Calculated properties

Formula & Space group & Case & Functional & Remark & Conduction-band effective mass [m₀] & observed \\
\hline
Sn2PtS6 & C2/m & at 6 GPa & optB88-vdW & - & 0.42 & - \\
C14H24Ge2 & C2/m & - & r2SCAN+D3(BJ)-ATM+SOC & doubtful & 2.38 & - \\
rhombohedral LiVSe2 & R3m & (0001) plane strained biaxially by +1.5% & r²SCAN & - & 0.98 & - \\
cubic Sr2ScNbO6 & Fm-3m & - & SCAN+rVV10 & - & 0.61 & - \\
orthorhombic Pb3HgSe2Te2 & Amm2 & - & mBJ & - & 0.26 & - \\
rhombohedral Cu3TeS3F & R3m & - & GGA-PBEsol & - & 0.46 & - \\
triclinic WSI4 & P-1 & - & rev-vdW-DF2 & - & 1.66 & - \\
K2NaGeOF5 & I4mm & +0.75% biaxial strain in the (110) plane & GGA-PBEsol & - & 0.57 & - \\
trigonal CaBeAsH & P3m1 & - & TASK & - & 0.51 & - \\
Rb6GaBAs4 & C2 & - & r2SCAN+D3(BJ) & - & 0.36 & - \\
monoclinic KLiCdO2 & C2/m & - & r2SCAN+rVV10 & - & 0.40 & - \\
trigonal AgIrS2 & P-3m1 & - & vdW-DF-cx & - & 0.24 & - \\
monoclinic ZrSn2S4Se2 & Cm & +2.4% [010] uniaxial strain & rev-vdW-DF2 & doubtful: the gap is so narrow that the bands may be inverted & 0.47 & - \\
LiNbO3-type magnesium titanate & - & (0001) plane strained biaxially by +1% & HSE06 & doubtful & 1.73 & - \\
Cd3Mg3S2Se4 & P3m1 & -2% uniaxial strain along [11-20] & HSE06 & - & 0.19 & - \\
tetragonal carbon ditelluride & P4_2/mnm & 0.5 GPa & rVV10 & doubtful: it relaxed to a cell whose proportions differ from the given one's by over 8% & 0.49 & - \\
tetragonal LiInGeSe4 & I-4 & - & GGA-PBEsol & - & 0.16 & - \\
rhombohedral Al5PSb4 & R3m & (0001) plane strained biaxially by +0.5% & r2SCAN+rVV10 & - & 0.18 & - \\
orthorhombic Zn2SnGeN4 & Pmn2_1 & (010) plane strained biaxially by +2.25% & r²SCAN & - & 0.11 & - \\
tetragonal Rb2KNbO4 & I-42m & - & GGA-PBEsol & - & 0.60 & - \\
AgMnZnAsTe4 & I-4 & - & AM05 & doubtful & 2.76 & - \\
cubic RbPbRhF6 & F-43m & 2 GPa & GGA-PBEsol & - & 0.80 & - \\
36H-silicon carbide & P3m1 & (0001) plane strained biaxially by -1.5% & GGA-PBEsol & - & 0.52 & unstrained SiC (alpha, wurtzite, P63mc): electron mass = 0.6 m_e (300 K) \\
monoclinic Sr5N2Se2 & C2/m & (001) plane strained biaxially by +3% & HSE06 & - & 0.26 & - \\